Calculated properties

Si4GeC3 (space group P-43m) was studied in MACE-MPA-0 (machine-learned potential), where its formation energy equals 0.15 eV/atom.